First-principles data

HSE06 hybrid DFT gives Sc7Ge2Te2 in Imm2 a theoretical bandgap energy of 0.00 eV.